Simulation summary

compound	system	theory	density of states N(E) averaged over approximately EF ± 0.2 eV [states/eV per atom]	adhesion energy between the two layers [J m-2]
InSb2Se	2D form, parallel-stacked bilayer, Sb on top of In	LDA	0.360	0.431